1. rhombohedral rubidium hydrosulfide (R3m), (112̄0)-oriented surface, film 7.7 angstroms in thickness: HSE12s calculated energy band gap 3.8 eV
2. ZrSe2 (P63mc), sheet, 2 layers: rev-vdW-DF2 harmonic mean of the directional hole effective masses 0.176 m_e
3. cubic RhNiCuZn (F4̄3m): PBEsol+DMFT calculated energy band gap 0.0 eV
4. tetragonal magnesium boron nitride (P4/mmm), Na_Mg (5-fold site), 1 in every 24 substituted: DFT-r2SCAN calculated widest band gap in the vicinity of the Fermi level 0.913 eV, calculated energy gap between occupied and unoccupied states 0.000 eV
5. zircon (ZrSiO₄), substitutional vanadium on the zirconium site, 1 in every 8 substituted: DFT-PBEsol total magnetization of the cell 1 μB, maximum site-projected spin moment 0.904 μB
6. orthorhombic Cd₄Hg₂S₅Te (C222), Te_S⁰ (site 1 of 3), 24 atoms per supercell: DFT-HSE06 calculated widest band gap in the vicinity of the Fermi level 1.116 eV, calculated energy gap between occupied and unoccupied states 1.116 eV
7. triclinic Sr₂SbSnP (P1̄), As_Sb, 1 in every 6 substituted: DFT-HSE06 a 4.414 Å, b-axis length 7.077 Å, unit-cell edge length c 11.09 Å, average distance from the dopant site to its 2 nearest neighbors 2.711 Å, relative change in volume per atom -1.280 %
8. hexagonal SrPdSb (P6̄m2), (112̄0)-oriented surface, film 9.1 angstroms in thickness: DFT-HSE06 electron work function 4.0 eV
9. rhombohedral Hf₃Zr₃TiN₈ (R3̄m): DFT-PBEsol (remark: doubtful) electronic density of states near the Fermi level (within about 0.4 eV) 0.221 states/eV per atom
10. Ba2SnSiS6 (C2): DFT-r2SCAN ΔEf -1.4 eV/atom
11. tetragonal Mn₂CoGe (P4/mmm), V_Co⁰, 32 atoms per supercell, pure elements as reference: DFT-PBEsol E_f 1.9 eV
12. orthorhombic CaVO₃ (Pnma): DFT-r2SCAN electronic density of states near the Fermi level (within about 0.4 eV) 0.369 states/eV per atom
13. monoclinic ordered Hf₀.₅Zr₀.₂₅Ti₀.₂₅PtS₄ (C2/m): r2SCAN+D3(BJ) calculated energy band gap 0.8 eV
14. trigonal HfTaFe₄ (P3̄m1), Ta_Fe⁰ (site 3 of 3), 36 atoms per supercell: DFT-r2SCAN average outward breathing displacement of the defect's nearest neighbours 0.055 Å, maximum host-atom displacement 0.089 Å
15. La₂Au₄Ag₃, (001)-oriented film, slab thickness of about 7 Å, indexed in the ordered cell, Au atoms nearest the surface replaced with Zn: DFT-HSE06 calculated energy band gap 0.0 eV
16. tetragonal vanadium(III) oxyfluoride (P4₁2₁2), Vac_F⁰, 24 atoms per supercell: DFT-r2SCAN calculated energy gap between occupied and unoccupied states 0.093 eV